dissociative attachment of a free electron to an isolated PtBr molecule to form Pt⁻ and Br
functional: r²SCAN-D4//ωB97X-D3(BJ)
remark: not checked against measurements; includes a large, rough spin-orbit shift
thermochemical threshold Eth(0 K): 0.91 eV

amorphous In-Zn-O with In:Zn = 1:5, O atom (neighbours Zn at 1.89 Å (which has 3 O), Zn at 1.91 Å (4 O), In at 2.03 Å (4 O); 3.22 Å from the defect) at an O vacancy (charge +1; the missing O was bonded to 1 In and 3 Zn; nearest metals Zn at 1.3 Å, Zn at 1.7 Å, Zn at 2.3 Å, In at 2.6 Å and Zn at 3.3 Å)
functional: DFT (r2SCAN)
remark: a learned potential made the glass; it may ionize in a larger cell; this form is never the stable one in HSE06
Ns↑ − Ns↓ in the atom's PAW sphere: 0.002 electrons
α minus β p-electron population in the atom's PAW sphere: 0.037 electrons

α-cristobalite SiO2(101) with 4.9 Q3 silanols (single Si-OH) per nm², reaction O-MoCl4* + AlHMe2 → O-MoHCl3* + AlMe2Cl (ligand swap with a co-reactant; following O-H* + MoCl5 → O-MoCl4* + HCl; the grafted Mo is bonded to one O of the surface), lateral cell area of 1.63 nm²
functional: r²SCAN+rVV10
zero-point energy correction to the activation energy from the adsorbed state: 0.00 eV
change in the transition-state energy on including ZPE, versus separated reactants: 0.11 eV
ΔZPE_ads before reaction: 0.11 eV
zero-point energy correction to the reaction energy from the separated reactants to the separated products: 0.05 eV

OH-terminated a-WO3 (4.1 OH/nm²) as a model for tungsten native oxide, reaction Ru(tmm)(CO)3 → C7H5O3Ru* + H* (by C-H scission; Ru(tmm)(CO)3 = tricarbonyl(trimethylenemethane)ruthenium), 10 Pa gas pressure, 1.46 nm² cell
functional: transition-state theory on r²SCAN+rVV10
remark: this method missed its lab check on sticking probabilities; one patch of a glass that a learned potential made; with estimated vibrations
log10 of the forward prefactor in s⁻¹ at 250 °C, with the adsorbed state as the initial state: 12.6
log10 of the forward rate constant from the adsorbed state (s⁻¹) at 250 °C: -5.2

step NH3* + O* → NH2* + OH* on the Si-terminated (111) facet of the C54 phase of TiSi2
functional: harmonic transition-state theory on rev-vdW-DF2
remark: this method missed its lab check on barriers
base-10 logarithm of the per-site forward rate constant in s⁻¹ at 200 °C and unit coverages: 7.5
base-10 logarithm of the per-site forward rate constant in s⁻¹ at 300 °C and unit coverages: 8.3
base-10 logarithm of the per-site forward rate constant in s⁻¹ at 400 °C and unit coverages: 8.9
log10 of the reverse rate constant in s⁻¹ at 300 °C, per site at unit coverages: 9.9

SnS-type GeS monolayer, at +2% strain along the armchair axis with the other axis held, in a form with the polar displacement turned along the zigzag axis, on the polar form's lattice
functional: DFT (r2SCAN)
remark: not checked against measurements
energy relative to the polar phase: 1077.05 meV per 4-atom cell

reaction Ru(acac)2(CO)* → Ru(acac)2* + CO* on Ru(0001), acac: acetylacetonate
functional: RPBE//rev-vdW-DF2
remark: this method puts whole depositions too far uphill
reaction energy with each species adsorbed separately: -0.05 eV

rhombohedral indium gallium zinc oxide (ZnInGaO4) in #160, Co_Zn defect, dopant-favourable growth limit, (Δμ_Co, Δμ_Zn) = (0, -0.85) eV with respect to the elements
functional: r²SCAN with HSE06 band edges
remark: not checked against measurements
defect formation energy of the +2 charge state for EF at the valence band edge: -2.71 eV
defect formation energy of the +1 charge state for EF at the valence band edge: -1.88 eV
defect formation energy of the 0 charge state for EF at the valence band edge: 0.10 eV
defect formation energy at mid-gap: -0.37 eV

alpha-alumina, Hf_Al defect, charge state +1, free-carrier scattering neglected, defect concentration 1 × 10²⁰ cm⁻³, T = 300 K, RTA
functional: PBEsol (partly with r²SCAN force constants) + T-matrix and Boltzmann transport
remark: the same calculation in r2SCAN missed its lab check on dopants that give free carriers; the defect's scattering is probably a little low; may not be converged in the phonon mesh
phonon frequency at 50% cumulative lattice thermal conductivity: 5.4 THz
MFP below which phonons contribute 50% of the lattice thermal conductivity: 25 nm

ZB indium arsenide, Ru_In defect, chemical potentials referenced to the elemental phases
functional: r²SCAN+rVV10 with HSE06 band edges
remark: not checked against measurements
defect formation energy at mid-gap: 1.96 eV
equilibrium charge state for a mid-gap Fermi level: 1 e

gas-phase ligand-exchange reaction IrCl3 + Zn(C2H5)2 → Ir(C2H5)Cl2 + Zn(C2H5)Cl
functional: PW6B95-D3(BJ)//ωB97X-D3(BJ)
remark: not checked against measurements; strong spin-orbit coupling is left out
activation enthalpy ΔH‡ at 298 K for the triplet pathway from isolated reactants: -60.1 kJ/mol

monoclinic hafnium oxide, N_O–V_O center, 0 charge state, spin-1/2, at O sites with 4 and 3 Hf neighbors at average distances of 2.20 and 2.08 Å respectively, near-C1 symmetry
functional: r²SCAN on HSE06 geometries
integrated spin density summed over all Hf sites: 0.66 electrons
integrated spin density summed over all N sites: 0.06 electrons
integrated spin density summed over all O sites: 0.28 electrons

amorphous multicomponent oxide with In, Ga and Zn cations in a mole ratio of 1:2:1, O atom (bonded to 1 In, 1 Ga and 1 Zn; to 1 In, 2 Ga and 1 Zn without the defect; 2.72 Å from the defect) at an O vacancy (charge +2; the missing O was bonded to 1 In and 2 Ga; nearest metals Ga at 2.0 Å, In at 2.4 Å, Ga at 2.6 Å, Zn at 2.6 Å and In at 3.2 Å)
functional: LAK on r²SCAN geometries
remark: such values missed their lab check; a learned potential made the glass; includes a lasting rearrangement of the glass
¹⁷O quadrupolar coupling constant C_Q: 5.04 MHz

surface reaction CH3N(C)CHCN(CH)CH3* + O* ⟶ CH3N(C)CHCN(C)CH3* + OH* on the Co(0001) slab
functional: rev-vdW-DF2
remark: this method missed its lab check
activation energy relative to the separately adsorbed reactants: 1.03 eV

SiH2 adsorbed on the Ir(111) surface
functional: RPBE//rev-vdW-DF2
remark: the same calculation in rev-vdW-DF2 missed its lab check
formation energy w.r.t. SiH4(g) + H2(g): -1.22 eV

aqueous reaction of H3PO4 with Zr(OH)3-NH2 (a model cluster for the oxidised surface of zirconium nitride) that breaks the Zr–N bond, alternative path (not the lowest found) with the incoming ligand adding to the metal first, 3 extra explicit waters, 1 M etchant
functional: PBE0-D3(BJ)/SMD//B3LYP-D4
remark: this method missed its lab check; rough, as a constrained structure stands in for a saddle; the metal has fewer neighbors than in many solids, so may react far more easily than its film; the metal may hold too few waters; ωB97M-V's barriers on metals are below measured ones
overall free-energy barrier ΔG‡ (25 °C, largest climb from the reactants or any earlier minimum): 44.1 kJ/mol

single W atom on freestanding pristine monolayer 1H-WS2
functional: HSE06+rVV10 on r²SCAN+rVV10 geometries
remark: the same calculation in r2SCAN+rVV10 missed its lab check; a lower state that displaces an atom of the sheet isn't counted
binding energy at the most stable site, relative to the free atom (positive = bound): 1.69 eV

tetragonal zirconia (ZrO2) in #137, Sn_Zr defect
functional: r²SCAN with HSE06 band edges
no-phonon line energy for hole trapping by the defect in charge state -2: 4.12 eV
Franck–Condon shift for hole capture at charge -2: 1.11 eV
⟨ħω⟩ (h⁺ capture, initial q = -2): 53 meV
lower bound on the Huang–Rhys factor S for hole capture in charge state -2: 21.1
classical barrier for nonradiative hole capture in charge state -2: 2.05 eV
emission FWHM at 300 K for hole capture in charge state -2: 0.65 eV

L12 Al3Zr in Pm-3m, r2SCAN structure
functional: LAK + Boltzmann transport with a constant mean free path
remark: not checked against measurements
Δρ⊥/ρ0 (orbital, averaged over three axes, Bλ = 100 T·nm): 1.1 %
Δρ⊥/ρ0 (orbital, averaged over three axes, Bλ = 1000 T·nm): 32 %
longitudinal orbital magnetoresistance Δρ/ρ at Bℓ = 100 T nm, averaged over three axes: 0.59 %
longitudinal orbital magnetoresistance Δρ/ρ at Bℓ = 1000 T nm, averaged over three axes: 11 %

amorphous In-Ga-Zn oxide (In:Ga:Zn = 2:1:1), Ga atom (bonded to 5 O at 1.86 to 2.10 Å), defect-free, quenched sample 2
functional: r²SCAN with semicore states
remark: such values missed their lab check; a learned potential made the glass
nuclear quadrupole coupling constant C_Q of ⁷¹Ga: -16.1 MHz

t-Hf0.5Zr0.5O2:Lu (P42/nmc) with 6.25% Lu on the cation sublattice and 1.56% charge-compensating V_O on the O sublattice, on a (111) polar-phase template at +2% epitaxial strain, in its own energetically favored orientation, one Hf15Zr15Lu2O63 quasirandom configuration
functional: DFT (PBEsol)
remark: not checked against measurements; the tetragonal cell is distorted, and is tetragonal only on average
shortest pseudocubic lattice parameter: 5.110 Å
pseudocubic lattice parameter bpc, with apc ≤ bpc ≤ cpc: 5.113 Å
length of the longest pseudocubic cell edge: 5.195 Å

the gas-phase ion-pair formation e⁻ + GaHMeCl → GaHMe⁺ + Cl⁻ + e⁻
functional: r²SCAN-D4//ωB97X-D3(BJ)
remark: not checked against measurements
thermochemical threshold Eth(0 K): 7.59 eV

HfSiO4 in I41/amd, interstitial H, charge +1, C1 symmetry, local vibrational mode: the highest of 4, mainly a stretch of O-H
functional: PBEsol at r²SCAN's lattice
remark: rough, as the stretch pulls hard on its neighbours
harmonic wavenumber: 2806 cm^-1

antiparallel-stacked HfSe2 bilayer in the AbC AcB configuration, stacking order: bottom → top, anions: uppercase, applied field: D/ε0 out of plane, positive direction: up, geometry: fixed
functional: rev-vdW-DF2
remark: not checked against measurements
computed band-gap energy at 2 V/nm: 0.358 eV